## glassy ZrF4, top Zr atom (originally bonded to 6 F) carrying 2 I (the surface has 2 F fewer), surface unit cell of 1.39 nm²
r²SCAN+rVV10 results
remark: one site of one small amorphous model
q_Bader(Zr): 2.62 e
Q_Bader(ligands, total): -0.94 e
outward movement of the Zr atom: -0.10 Å
shortest Zr-surface bond distance, d_min: 2.02 Å
number of surface bonds retained by the Zr atom: 5

## ordered Ga0.25Al0.75P [P-43m, #215], zirconium-on-aluminum substitution (Zr_Al), ordered phase of the alloy
r²SCAN results
net atomic charge of Zr from Bader analysis, defect charge state +1: 1.89 e